DFT results

Formula	Case	Theory	Remark	Result
CO on GaN(0001) with the top Ga atoms 75% OH- and 25% H$_{2}$O-covered	coverage 0.95 per nm², intact	r2SCAN+rVV10	the slab has an unscreened polarization field; the surface is metastable, as it has a lower form; at best metastable, as a reacted form is lower in r2SCAN+rVV10	minimum non-bonding separation of adsorbate C from surface H 2.16 Å; largest change in C–O bond distance upon adsorption 0.000 Å
CH4 adsorbed on amorphous Al2O3 with 7.2 OH per nm²	coverage 0.90 per nm², intact	r2SCAN+rVV10	one small patch, and a learned potential made the glass; the surface is metastable, as it has a lower form	minimum non-bonding separation of adsorbate C from surface H 2.67 Å; largest change in C–H bond distance upon adsorption 0.003 Å
acetylacetone (enol) adsorbed on diamond(100)-(2×1), with one H on each dimer atom	coverage 0.99 per nm², intact	r2SCAN+rVV10	-	minimum non-bonding separation of adsorbate C from surface H 2.62 Å; largest change in O–H bond distance upon adsorption -0.010 Å
thiophene adsorbed on 4H-SiC(0001), with one OH on each top Si atom	coverage 1.02 per nm², intact	r2SCAN+rVV10	an idealized termination	minimum non-bonding separation of adsorbate C from surface H 2.53 Å
benzene adsorbed on Si(100)-(2×1), with one H on each dimer atom	coverage 0.85 per nm², intact	r2SCAN+rVV10	-	minimum non-bonding separation of adsorbate C from surface H 2.83 Å
NiCp2 adsorbed on amorphous SiO2 with 4.1 OH per nm²	coverage 0.69 per nm², intact	r2SCAN+rVV10	one small patch, and a learned potential made the glass; the surface is metastable, as it has a lower form	minimum non-bonding separation of adsorbate C from surface H 2.17 Å; largest change in Ni–C bond distance upon adsorption 0.016 Å; largest-magnitude change in C-C bond length on adsorption (signed) 0.010 Å